{"compound": "gaseous SnH3(NH2)⁻", "system": "doublet, anion of: amidotrihydridotin", "method": "ωB97X-D3(BJ)", "remark": "the ion is at best metastable", "highest Hirshfeld spin population on one lone H on the central Sn": 0.17, "Hirshfeld spin population on the amido ligand": 0.29}